{"formula": "monoclinic SbP5", "sg": "P21/m", "case": "(001) face, film thickness 10.8 Å", "xc": "SG4", "remark": "doubtful: the gap is so narrow that the bands may be crossed or inverted", "calculated minimum direct band gap [eV]": 0.704}
{"formula": "La2GaN3", "sg": "C2/c", "case": "(001) surface, 5.9 Å film", "xc": "HISS", "calculated minimum direct band gap [eV]": 2.788}
{"formula": "tetragonal cadmium tin zinc telluride CdSnZn2Te4", "sg": "I-4", "case": "(100) face, film thickness 13.0 Å", "xc": "r2SCAN+rVV10", "remark": "doubtful: the cells may differ in a second way, such as a distortion that only some of them made, so their differences needn't come from the stated change", "calculated minimum direct band gap [eV]": 1.002}
{"formula": "matlockite-type BaFI", "sg": "P4/nmm", "case": "(100) surface, 6.9 Å film", "xc": "DFT (r2SCAN)", "calculated minimum direct band gap [eV]": 3.929}
{"formula": "monoclinic PtSSe", "sg": "C2/m", "case": "2D sheet, 3 ML", "xc": "rVV10", "calculated minimum direct band gap [eV]": 0.716}
{"formula": "BaBiS2F", "sg": "P4/nmm", "case": "(100) surface, 6.3 Å film", "xc": "HISS+SOC", "calculated minimum direct band gap [eV]": 0.742}
{"formula": "monoclinic indium fluoride In2F3", "sg": "C2/m", "xc": "hybrid DFT (HSE06)", "calculated minimum direct band gap [eV]": 2.644}
{"formula": "trigonal ordered GaP0.5Sb0.5", "sg": "P3m1", "case": "(11-20) face, film thickness 6.1 Å", "xc": "DFT (PBEsol)", "calculated minimum direct band gap [eV]": 0.512}
{"formula": "Rb2MgCdF6", "sg": "Fm-3m", "xc": "hybrid DFT (HSE06)", "calculated minimum direct band gap [eV]": 7.287}
{"formula": "monoclinic strontium tin telluride SrSn2Te3", "sg": "C2/m", "case": "(010) face, film thickness 13.7 Å", "xc": "HISS", "calculated minimum direct band gap [eV]": 0.486}
{"formula": "monoclinic Ag2CdSiS3Se", "sg": "Cm", "case": "(010) face, film thickness 7.8 Å", "xc": "r2SCAN+rVV10", "calculated minimum direct band gap [eV]": 1.969}
{"formula": "trigonal SrBeSbH", "sg": "P3m1", "xc": "hybrid DFT (HSE06)", "calculated minimum direct band gap [eV]": 2.762, "directional harmonic mean hole mass ⟨1/m_h*⟩⁻¹ [m_0]": 0.412}